Calculated properties

Crystal; Symmetry; Case; Functional; Remark; Result
InAlBSb3; Imm2, No. 44; -; PBEsol; -; elastic Debye temperature 254.1 K
orthorhombic tantalum iridium silicide TaIrSi; Pnma, no. 62; bismuth at the iridium position, site fraction 1/8; PBEsol; -; substitution energy 6.6 eV
GeBiTe3; P21/m, No. 11; freestanding sheet, 1 monolayer; LDA; doubtful; density of states within about 0.2 eV of the Fermi level 0.564 states/eV per atom
half-Heusler VRuSb (110) surface; F-43m, No. 216; film thickness 12.7 Å; LDA; -; electron affinity 4.6 eV
Hf2CoAl8 intermetallic; Cmmm, No. 65; Sn_{Al} (site 1 of 3), 1-in-24 replacement; HSE06; -; density of states within about 0.4 eV of the Fermi level 0.298 states/eV per atom
ordered In0.5Ga0.5N; Pc, No. 7; V_{Ga}⁰ (site 1 of 2), vs. pure elements, 32 atoms/cell; r2SCAN+D3(BJ)-ATM; -; formation energy 7.5 eV
Mg2STe; I-42d; (110) surface, 10.7 Å film; HISS; -; electron affinity 2.9 eV
TaNbSnTe6 (tantalum niobium tin telluride); Cm, No. 8; -; PET-OMAD-S (machine-learned potential); doubtful: it includes the strain energy of another functional's geometry; formation energy -0.3 eV/atom
VRu2Zn intermetallic; Fm-3m, No. 225; Vac_{Zn}⁰, vs. pure elements, 32 atoms/cell; HSE06; doubtful: it includes the strain energy of another functional's geometry; formation energy 3.2 eV
Ti3RhCo5Ir3 intermetallic; P2/m, No. 10; -; PET-OMat-S (machine-learned potential); -; volume 13 Å³/atom
Hf6In2N; P-3m1; (0001) surface, 20.4 Å film; HSE06; doubtful: it includes the strain energy of another functional's geometry; surface energy 1.8 J/m2
Ta2Ru intermetallic; Cmcm, No. 63; -; HSE06; -; density of states within about 0.4 eV of the Fermi level 0.499 states/eV per atom
RhCu8 intermetallic; I4/mmm, No. 139; -; r2SCAN+D3(BJ)-ATM; -; volume 12 Å³/atom
Zn7Al; Fm-3m; neutral Al vacancy, 32-atom cell; TM; doubtful; density of states within about 0.4 eV of the Fermi level 0.336 states/eV per atom
Sr8RuIrO12 (strontium ruthenium iridium oxide); R-3, No. 148; -; PBEsol; -; formation energy -2.4 eV/atom
CaNbO3; R3c; (11-20) surface, 11.1 Å film; r2SCAN; -; surface energy 1.3 J/m2
Ba2Au2SnAs (barium gold tin arsenide); P-6m2, No. 187; Zn_{As}, 1-in-4 replacement; PBEsol; doubtful; substitution energy 1.2 eV
HgZn3SSe3 (010) surface; Cm, No. 8; film thickness 8.0 Å; HSE06; -; "mean distance to the nearest neighbour 2.389 Å; distance between the film's outermost nuclei 6.779 Å; shortest distance between two atoms 2.274 Å"
GeSi2C3; Cm; neutral Ge-on-C antisite (site 1 of 3), 54-atom cell; r2SCAN; doubtful: the cell isn't fully relaxed; "computed widest gap near the Fermi level 0.589 eV; computed gap between filled and empty levels 0.589 eV"
Y3CoTe (yttrium cobalt telluride); P21/m, No. 11; -; HSE06; doubtful: it includes the strain energy of another functional's geometry; formation energy -0.6 eV/atom
ZrTaN3 (zirconium tantalum nitride); Pnma, No. 62; (001) surface, film thickness 12.0 Å; HSE06; -; computed smallest direct gap 1.124 eV
BaTi4O6; P4/mmm; neutral O vacancy (6-fold site), 33-atom cell; PBEsol; -; density of states within about 0.4 eV of the Fermi level 0.449 states/eV per atom
KCr5S8 (potassium chromium sulfide); C2/m, No. 12; K_{i}⁰, supercell of 28 atoms; PBEsol; not the ground state; computed gap between filled and empty levels 0.000 eV
Sn5GeSe6; C2/m, No. 12; Sn_{Se}⁰ (site 2 of 2), supercell of 36 atoms; r2SCAN; -; "mean outward shift of the defect site's first shell of neighbours 0.001 Å; largest shift of a host atom 0.253 Å"